Computed values

- Sb8Te3S9, sheet: PBE0@PBE (remark: doubtful) IP 6.03 eV
- PtCuGaAs(11-20) surface [P3m1], 5.7 Å thick film: PBEsol DOS within ~0.2 eV of E<sub>F</sub> 0.322 states/eV per atom
- Ga4Al2N5P [P3m1], neutral Ga vacancy (site 3 of 4), 36-atom cell, from the pure elements: PBE E<sub>form</sub> -0.69 eV
- MnP-type palladium monosilicide(001) surface, 18.3 Å thick film: PBEsol mean NN distance 2.421 angstrom, slab thickness d between the centres of the outermost atoms 17.06 angstrom, closest atom–atom distance 2.401 angstrom
- MnRh<sub>2</sub>O<sub>4</sub> [Fd-3m], neutral Rh vacancy defect, 28-atom simulation cell: r2SCANh (remark: doubtful) total spin moment m<sub>s</sub> of the cell 0.000 μ_B, maximum local spin moment 4.416 μ_B
- WMoS<sub>3</sub>Te, W-site Ta in a sheet, dopant: Ta, 25%: TPSS (remark: doubtful) work function 5.77 eV
- BaSnGe<sub>2</sub>(001) surface [Cmcm], 7.8 Å thick film: revPBE+D3(BJ) (remark: doubtful) work function 3.82 eV
- ZnIn<sub>6</sub>GeN<sub>8</sub> [P3m1], neutral N vacancy defect (site 4 of 4), 32-atom supercell, referenced to the pure elements: PBEsol (remark: doubtful: it includes the strain energy of another functional's geometry) E<sub>form</sub> 1.83 eV